Computed values

Sb2Te3, 2D sheet
functional: PW91
theoretical lowest direct bandgap: 0.806 eV

trigonal Zn5CdSTe5 (space group P3m1)
functional: PBEsol
lowest optical phonon frequency at Γ (imaginary shown as negative): 23.39 1/cm

monoclinic Co2FeS4 (space group C2/m)
functional: PBE
ρ_calc: 5.113 g/cm³
nearest-neighbor distance averaged over all atoms: 2.244 Å
lattice constant a: 11.64 Å
b lattice parameter: 3.301 Å
unit cell dimension c: 5.853 Å
β (conventional cell): 119.3 °

alpha-quartz GeO2 (space group P3121), -1.2% biaxial strain in the (0001) plane
functional: PET-MAD-S 1.6+D3(BJ) (machine-learned potential)
strain energy per atom: 0.895 meV atom⁻¹
average in-plane stress (tensile positive): -0.908 GPa

rhombohedral FeBi2LaO6 (space group R3), at 5 GPa
functional: r2SCAN
lattice constant a: 5.908 Å
unit cell dimension c: 14.04 Å
ρ_calc: 8.315 g/cm³
nearest-neighbor distance averaged over all atoms: 2.122 Å
minimum first-shell distance around Fe: 1.991 Å
maximum distance from Fe to its first-shell neighbors: 2.124 Å

hcp Ni (space group P63/mmc), +3% biaxial strain in the (0001) plane
functional: PBEsol
relative change in the (0001) interplanar spacing: -2.290 %

Zn4GeSi3N8 (space group P-4), +1.6% biaxial strain in the (110) plane, other dimensions held
functional: r2SCAN
nearest-neighbor distance averaged over all atoms: 1.843 Å
minimum first-shell distance around N: 1.760 Å
maximum distance from N to its first-shell neighbors: 2.074 Å

trigonal AlGa5N6 (space group P31m), -2% uniaxial strain along [11-20]
functional: GFN1-xTB (tight binding)
V/N: 12.7 Å³/atom

monoclinic Sn3GeO8 (space group P2/m)
functional: PBE
formation energy per atom: -1.57 eV/atom

tetragonal PbSnCs2Cl6 (space group P4/mmm), -2% biaxial strain in the (001) plane
functional: PBEsol
V/N: 33.3 Å³/atom

orthorhombic NbIr2RuO8 (space group Cmm2), +1% biaxial strain in the (001) plane
functional: PBEsol
electronic density of states near the Fermi level (within about 0.4 eV): 0.446 states/eV per atom
strain energy per atom: 2.020 meV atom⁻¹
average in-plane stress (tensile positive): 3.202 GPa

MoNbRu2 (space group P4/mmm)
functional: LDA
electronic density of states near the Fermi level (within about 0.2 eV): 1.135 states/eV per atom
average band velocity magnitude at EF: 5.143 10⁵ m/s

TiMoCSi (space group R3m)
functional: LDA
remark: doubtful: it includes the strain energy of another functional's geometry
formation energy per atom: -0.48 eV/atom

Ba2ZrNbO6 (space group Fm-3m)
functional: AM05
remark: doubtful: it includes the strain energy of another functional's geometry
formation energy per atom: -3.02 eV/atom

orthorhombic Al2Se2ClBr (space group Pmm2)
functional: PBE+D3(BJ)
lattice constant a: 3.530 Å
b lattice parameter: 5.172 Å
unit cell dimension c: 7.412 Å
ρ_calc: 4.016 g/cm³
nearest-neighbor distance averaged over all atoms: 2.463 Å
minimum first-shell distance around Al: 2.385 Å

monoclinic SiO2 (space group Cc)
functional: HSE06@PBE
theoretical VBM–CBM gap: 7.36 eV
expt.: SiO2 (phase not stated): band gap 9.0 eV (indirect)

trigonal Ta2GeC (space group P3m1)
functional: SevenNet-l3i5 (machine-learned potential)
V/N: 16.7 Å³/atom

hexagonal Al6CuRu (space group P-6m2)
functional: RPBE
V/N: 15.8 Å³/atom

HfTe2I2, 2D sheet
functional: PBEsol
ionization potential (IP): 5.28 eV

tetragonal AlIn2P2Sb (space group I-4m2)
functional: PBE
remark: without LO-TO splitting
highest-frequency Γ mode without LO–TO splitting: 363 1/cm

rhombohedral HgCd6Te7 (space group R3m)
functional: PBE
V/N: 36.5 Å³/atom

tetragonal InBAs2 (space group P-4m2), +4.5% biaxial strain in the (001) plane
functional: PBEsol+D3(BJ)
electronic density of states near the Fermi level (within about 0.2 eV): 0.041 states/eV per atom
strain energy per atom: 29.67 meV atom⁻¹
average in-plane stress (tensile positive): 5.184 GPa

monoclinic VNbHf2N4 (space group C2/m), -0.8% uniaxial strain along [010]
functional: PBEsol
electronic density of states near the Fermi level (within about 0.2 eV): 0.400 states/eV per atom
spin polarization around the Fermi energy: -3.02 %
largest local magnetic moment (spin contribution): 0.403 μ_B
strain energy per atom: 0.795 meV atom⁻¹
applied uniaxial stress (σ > 0 for tension): -3.007 GPa

monoclinic GaAlScN3 (space group Cm)
functional: SevenNet-l3i5 (machine-learned potential)
V/N: 12.3 Å³/atom